- Cd2 P1 Pb2 Sb3 (space group C2): HSE06 atomic volume 33.8 Å3/atom